Computed values

Compound  Space group  Theory  Calculated density [g/cm^3]  E_compound − E_competing phases [meV per atom]  Crystal binding energy relative to isolated atoms [eV atom⁻¹]  Density of states at the Fermi energy [per eV per atom]
Ru2FeSn  Fm-3m  r2SCAN  10.58  -41  5.23  0.47